First-principles data

chromium tantalum oxide (CrTaO4) (Cmmm) | GGA-PBEsol | lattice constant a: 6.452 Å | lattice constant b: 6.557 Å | lattice constant c: 3.040 Å
tungsten iridium oxide (WIrO4) (Cmmm) | PET-MAD-S 1.6 (machine-learned potential) | volume: 11.0 Å³ per atom
La2Sb (I4/mmm), Bi substituting for Sb, 1 in 10 | LDA | density of states within about 0.4 eV of the Fermi level: 1.128 states/eV per atom
B1 N1 (I-4m2), biaxially strained by -2% in the (001) plane | GGA-PBE | lattice constant a: 2.511 Å | lattice constant c: 3.653 Å